## trigonal Ba2C2Rh (P-3m1)
DFT-r2SCAN results
C11: 75.2 GPa
C12: 43.1 GPa
C13: 26.1 GPa
C33: 270 GPa
C44: 1.9 GPa
C14: -3.9 GPa

## monoclinic BBaF3O (P21/c)
DFT-r2SCAN results
C46: -2.2 GPa

## tetragonal Co2Ti3 (P4/mmm)
DFT-r2SCAN results
C11: 260 GPa
C12: 86.0 GPa
C13: 102 GPa
C33: 212 GPa
C44: 86.3 GPa
C66: 75.7 GPa

## tetragonal As2InLaO8 (I-4)
DFT-r2SCAN results
C16: 17.1 GPa

## tetragonal AgHf2Mo (P4/mmm)
DFT-r2SCAN results
C11: 223 GPa
C12: 114 GPa
C13: 103 GPa
C33: 158 GPa
C44: 50.2 GPa
C66: 44.0 GPa

## delta-H2Zr (Fm-3m)
DFT-r2SCAN results
remark: elastically unstable
C11: 101 GPa
C12: 159 GPa
C44: -35.2 GPa

## hexagonal CuO2Rh (P63/mmc)
DFT-r2SCAN results
C11: 237 GPa
C12: 110 GPa
C13: 159 GPa
C33: 428 GPa
C44: 26.6 GPa

## tetragonal InLa3Mg2 (P4/mmm)
DFT-r2SCAN results
C11: 47.5 GPa
C12: 32.3 GPa
C13: 30.2 GPa
C33: 40.0 GPa
C44: 34.0 GPa
C66: 34.6 GPa